Within DFT-LDA, a neutral Zr self-interstitial in Zr$_{3}$N$_{2}$ (zirconium nitride) (R$\bar{3}$c, no. 167) (30-atom cell) is found to have a density of states within about 0.4 eV of the Fermi level of 0.493 states/eV per atom.
Sc2HfCu (P4/mmm) was studied in r²SCAN, where its formation energy equals -0.10 eV/atom.
The (001) surface of TaW2 (C2/m) (12.1 Å film) was studied in r²SCAN, where its mean distance to the nearest neighbour equals 2.717 Å, its distance between the film's outermost nuclei equals 10.86 Å and its shortest distance between two atoms equals 2.685 Å.
Within r²SCAN, a neutral Zr-site vacancy in HfZrTaSi$_{6}$ (hafnium zirconium tantalum silicide) (P2, no. 3) (36-atom cell, from the pure elements) is found to have a formation energy of 4.55 eV.
intermetallic LaZr$_{2}$Sn(001) surface (Cmcm, no. 63) (6.6 Å film) was studied in HISS, where its calculated band gap equals 0.00 eV.
Within r²SCAN, Hf on the Ni site (14-fold site) in intermetallic Ti$_{3}$Ni$_{4}$ (R$\bar{3}$, no. 148) (1 in 16) is found to have a density of states within about 0.4 eV of the Fermi level of 0.977 states/eV per atom.
Within HISS, a neutral Li interstitial defect in MgCu$_{2}$O$_{4}$ (magnesium copper oxide) (Imma, no. 74) (28-atom cell) is found to have a net spin moment of the cell of 5 μB and a largest spin moment on one atom of 1.064 μB.
intermetallic ScRuNiZn(110) surface (F$\bar{4}$3m, no. 216) (6.4 Å film) was studied in r²SCAN, where its surface energy equals 1.75 J/m2.